Computed values

wet-etch step in which aqueous F⁻ breaks the Ge-O bond of the SiGe cluster model GeH₂(SiH₃)-OH, 3 further explicit waters, etchant at 1 mol/L, associative path by ωB97M-V/SMD//B3LYP-D4 (remark: this method missed its lab check; no saddle was found, so a constrained structure stands in for it) => relative Gibbs energy of TS1 (Ge-F formation, 25 °C, separated reactants taken as zero) 44.6 kJ mol⁻¹, relative Gibbs energy of TS3 (Ge-O scission, 25 °C, separated reactants = 0) 84.1 kJ mol⁻¹
reaction of H₃O⁺(aq) with the low-k SiOCH model cluster SiF₃-CH₃ that hydrolyzes the Si–C bond, 2 further explicit waters, etchant at 1 mol/L, associative path by ωB97M-V/SMD//B3LYP-D4 (remark: this method missed its lab check; in ωB97M-V/SMD it lies below a neighboring minimum, so is no barrier from that side; probably too high, as the hydronium must stay beside the bond) => relative Gibbs energy of TS1 (Si-O formation, 25 °C, separated reactants taken as zero) 60.3 kJ mol⁻¹